First-principles data

IrSbAs (P21/c); r2SCAN; lattice constant a: 6.383 Å; lattice constant b: 6.344 Å; lattice constant c: 6.441 Å; density: 10.81 g/cm³; mean distance to the nearest neighbour: 2.526 Å; β of the conventional cell: 113.6 °; vs experiment: density 11.04 g/cm³ (arsenopyrite, 298 K)